Au3 cluster adsorbed on monolayer WSe$_{2}$ (lowest form found, unreacted with the surface) was studied in rev-vdW-DF2 (remark: the same calculation in r2SCAN+rVV10 missed its lab check), where its binding energy per atom relative to isolated adatoms (positive = bound) equals 0.95 eV, its energy required to detach a single atom from the cluster onto the bare surface as an isolated adatom equals 0.99 eV, its energy per atom above the bulk-metal reference equals 1.56 eV and its E$_{b}$ = (E$_{slab}$ + n E$_{atom}$ − E$_{cluster}$/slab)/n equals 1.81 eV.